Within r2SCAN, the Hf2AlN MAX phase (10-11) surface is found to have a surface energy of 1.86 J/m2.
the cubic O12 Sr1 W4 (411) surface in Im-3m was studied in r²SCAN+rVV10, where its surface energy equals 1.45 J/m2.
the rhombohedral Sb4 Se2 Te1 (10-14) surface in R-3m was studied in r²SCAN+D4 (remark: perhaps lowered by a distortion), where its surface energy equals 0.42 J/m2.
the tetragonal Mo1 N4 Zr4 (100) surface in I4/m was studied in r2SCAN, where its surface energy equals 2.18 J/m2.
the orthorhombic F2 O2 P1 Rb1 (001) surface in Pnma was studied in PBEsol, where its surface energy equals 0.09 J/m2.
the trigonal O8 Pb3 Sn1 (02-21) surface in P3221 was studied in r2SCAN (remark: perhaps lowered by a distortion), where its surface energy equals 0.39 J/m2.
Within r2SCAN, the trigonal C3 Ta2 V1 (01-12) surface in P-3m1 is found to have a surface energy of 1.54 J/m2.
The (211) surface of Sc3TaRu4 in Im-3m was studied in r2SCAN, where its surface energy equals 2.47 J/m2.
the hexagonal Cu3 Pd2 Tb1 (10-11) surface in P6/mmm was studied in r2SCAN, where its surface energy equals 1.62 J/m2.
the orthorhombic Cu2 In3 La3 (001) surface in Cmcm was studied in r2SCAN, where its surface energy equals 0.83 J/m2.
the orthorhombic C1 Ge1 Zr3 (010) surface in Cmcm was studied in r2SCAN, where its surface energy equals 1.85 J/m2.
Within r²SCAN+rVV10, the olivine-type Mg2SnS4 (100) surface is found to have a surface energy of 0.58 J/m2.
Within r²SCAN+rVV10, the tetragonal Na1 Nd1 O12 Sr2 Ti4 (102) surface in P-42m is found to have a surface energy of 1.48 J/m2.
Within r²SCAN+rVV10, the monoclinic Ag2 Cd1 S4 Si1 (230) surface in Pc (remark: perhaps lowered by a distortion) is found to have a surface energy of 0.45 J/m2.
the tetragonal Er1 Pt6 U1 (100) surface in P4/mmm was studied in r²SCAN+rVV10, where its surface energy equals 2.27 J/m2.
the trigonal Al2 Co3 Hf1 (11-20) surface in P-3m1 was studied in r2SCAN, where its surface energy equals 2.23 J/m2.
Within r2SCAN, the cubic Cd1 I8 Na6 (110) surface in Fm-3m is found to have a surface energy of 0.18 J/m2.
the tetragonal Cu8 Ni4 Y1 (321) surface in I4/mmm (without spin polarization) was studied in r2SCAN, where its surface energy equals 1.86 J/m2.
Within r²SCAN+rVV10, the rhombohedral As1 Cd1 In1 S1 (01-18) surface in R3m is found to have a surface energy of 0.63 J/m2.
The (10-12) surface of TiAs in P63/mmc was studied in r2SCAN, where its surface energy equals 1.37 J/m2.
the orthorhombic Au1 Ba1 Sn1 (010) surface in Imm2 was studied in r2SCAN, where its surface energy equals 0.70 J/m2.
the tetragonal Ag2 Ca1 Ge2 (101) surface in I4/mmm was studied in r2SCAN, where its surface energy equals 0.90 J/m2.
the monoclinic F8 Ra1 Y2 (100) surface in C2/m was studied in r2SCAN, where its surface energy equals 0.52 J/m2.
Within r²SCAN+rVV10, the rhombohedral Al7 Au3 Ho1 (10-10) surface in R-3c is found to have a surface energy of 1.65 J/m2.
the tetragonal Al2 Cu3 Pd4 (118) surface in I4/mmm was studied in PBEsol, where its surface energy equals 1.84 J/m2.
the trigonal Lu2 O6 U1 (01-11) surface in P321 was studied in r2SCAN, where its surface energy equals 1.09 J/m2.
Within r2SCAN, the (10-11) surface of Zr2AlC MAX phase in P63/mmc is found to have a surface energy of 1.91 J/m2.
Within r2SCAN, the β-MgPd3 (221) surface in Pm-3m is found to have a surface energy of 1.53 J/m2.
the monoclinic Au1 B1 Pd4 (20-1) surface in C2/c was studied in r2SCAN, where its surface energy equals 1.46 J/m2.
The (041) face of γ-FeO(OH) in Cmc21 was studied in r²SCAN+U (remark: may be polar), where its surface energy equals 0.77 J/m2. In experiments on FeO(OH) (lepidocrocite (γ), Cmcm), the mean surface energy is 0.62 J/m² (surface enthalpy, unhydrated surface).
The (112) surface of Fe6AlB2 in Immm was studied in r2SCAN, where its surface energy equals 2.31 J/m2.
the zircon-type YAsO4 (310) surface in I41/amd was studied in r2SCAN, where its surface energy equals 0.88 J/m2.